When the (100) surface plane of orthorhombic MoRuN2 (Pnnm) (film thickness 9.9 Å) is calculated with DFT-PBE, the surface energy is 1.0 J/m^2.

When the (100) surface plane of monoclinic Pb3Cd2Te5 (C2/m) (film thickness 12.8 Å) is calculated with DFT-PBE (remark: doubtful: it includes the strain energy of another functional's geometry), the surface energy is 0.3 J/m^2.

When the (110) surface plane of orthorhombic WCu (Cmme) (film thickness 10.2 Å) is calculated with DFT (LDA), the surface energy is 2.7 J/m^2.

We ran MACE-MPA-0 (machine-learned potential) on the (11-20) surface plane of trigonal ZrTaCN (P3m1) (film thickness 4.7 Å) and found that its surface energy is 2.6 J/m^2.

We ran DFT-PBEsol on the (11-20) surface plane of trigonal InAlSb2 (P3m1) (film thickness 8.9 Å) and found that its surface energy is 0.4 J/m^2.

When the (0001) surface plane of Ni3Sn-type Mg3Cd (film thickness 7.7 Å) is calculated with DFT-PBE, the surface energy is 0.6 J/m^2.

When the (010) surface plane of orthorhombic HfTiSi4 (Amm2) (film thickness 5.4 Å) is calculated with PET-OMAD-S (machine-learned potential), the surface energy is 2.1 J/m^2.

When the (11-20) surface plane of trigonal WSiC2 (P3m1) (film thickness 7.7 Å) is calculated with DFT-PBE (remark: doubtful: it includes the strain energy of another functional's geometry), the surface energy is 2.0 J/m^2.

We ran DFT-PBEsol on the (001) surface plane of monoclinic Ag2CO3 (P21/m) (film thickness 9.8 Å) and found that its surface energy is 0.3 J/m^2.

When the (001) surface plane of orthorhombic NaHg (Cmcm) (film thickness 5.3 Å) is calculated with DFT-PBEsol (remark: doubtful: it includes the strain energy of another functional's geometry), the surface energy is 0.3 J/m^2.

We ran MACE-MPA-0+D3(BJ) (machine-learned potential) on the (110) surface plane of tetragonal TaAs (I41md) (film thickness 4.9 Å) and found that its surface energy is 2.0 J/m^2.

We ran EAM (force field) on the (10-10) surface plane of rhombohedral AuAg (R-3m) (film thickness 6.8 Å) and found that its surface energy is 1.1 J/m^2.

We ran DFT-PBE on the (010) surface plane of monoclinic FeAsS (P21/c) (film thickness 14.0 Å) (remark: doubtful: it includes the strain energy of another functional's geometry) and found that its surface energy is 1.2 J/m^2.

When the (110) surface plane of tetragonal WMoN (I41md) (film thickness 7.5 Å) is calculated with DFT-PBEsol, the surface energy is 3.0 J/m^2.

When the (11-20) surface plane of trigonal GaAl2PAs2 (P3m1) (film thickness 7.9 Å) is calculated with DFT (LDA) (remark: doubtful: it includes the strain energy of another functional's geometry), the surface energy is 0.9 J/m^2.

When the (10-10) surface of ThRhAl (P-62m) (6.1 Å film) is calculated with DFT-r2SCAN, the surface energy is 1.5 J/m^2.